DFT results

Task: estimate the DFT-r2SCAN result for substitutional Ge neighboring a N interstitial (Ge(Si)–N(i)) in elemental silicon (charge -1, C1 symmetry, local vibrational mode: the 2nd highest of 2).
Answer: ν_harm 668 cm⁻¹, harmonic wavenumber for a supercell of 64 lattice sites with single-k-point sampling 683 cm⁻¹ and harmonic LVM frequency (defect nitrogen as ¹⁵N instead of ¹⁴N) 664 cm⁻¹